Simulation summary

Crystal & Symmetry & System & Functional & Remark & Result & measured \\
\hline
Ga$_5$AlN$_5$As & Cm, monoclinic & C$_{N}$ defect (site 3 of 5), 1 in 15 & r2SCAN+D4 & doubtful & energy of substitution 1.63 eV & - \\
Fe$_2$Pd$_3$Ni intermetallic & - & (100)-cut slab, about 12 Å thick ({112} on the underlying tetragonal axes) & BLYP & - & work function Φ 3.76 eV & - \\
(010) Y$_3$RhPd$_2$In$_2$Sn surface & Amm2, orthorhombic & 6.6 Å film & PET-OMat-S (machine-learned potential) & - & E$_{surf}$ 1.20 J/m2 & - \\
Zr2Pt2GaBi & I-42d & (110) surface, 8.9 Å film & HSE & - & calculated bandgap 0.16 eV & - \\
B-type yttrium oxide & - & Sr$_{Y}$ defect (site 2 of 3), 1 in 12 & r2SCAN+rVV10 & - & calculated largest energy gap near the Fermi level 3.807 eV; calculated ε(lowest unoccupied) − ε(highest occupied) 0.627 eV & undoped Y2O3 (Ia-3): band gap = 5.7 eV \\
YRh4Ge2 & P42/mnm & (001) surface, 5.8 Å film & r²SCAN & - & calculated bandgap 0.00 eV & - \\
Y$_2$PtAs$_2$ (yttrium platinum arsenide) & P6$_3$mc, hexagonal & (10$\bar{1}$0) surface plane, 14.7 Å film & HSE & - & calculated bandgap 0.00 eV & - \\
(100) tetragonal CsAgCl$_2$ surface & - & 5.0 Å film & DFT-LDA & - & E$_{vac}$ − E$_{VBM}$ 5.86 eV & - \\
Ca$_2$CdSb$_2$ (calcium cadmium antimonide) & Pnma, orthorhombic & (010) surface plane, 9.2 Å film & HSE & - & calculated bandgap 1.05 eV & - \\
Pd$_3$Au$_2$AgSn$_6$ intermetallic & C2/m, monoclinic & - & r²SCAN & - & lattice constant a 13.40 angstrom; lattice parameter b 4.187 angstrom; cell parameter along the c axis 9.183 angstrom & - \\
SnGe$_{12}$Si & R3m, rhombohedral & neutral v$_{Ge}$ defect (site 7 of 12), 42-atom cell, from the pure elements & PET-OMAD-S (machine-learned potential) & - & defect formation energy 2.40 eV & - \\
RbCrCl$_3$ (rubidium chromium chloride) & C2/c, monoclinic & Fe$_{Cr}$ defect (site 2 of 2), 1 in 8 & r2SCAN+rVV10 & not the ground state & net spin magnetisation per cell 32 μB; highest spin moment of any atom 3.614 μB & - \\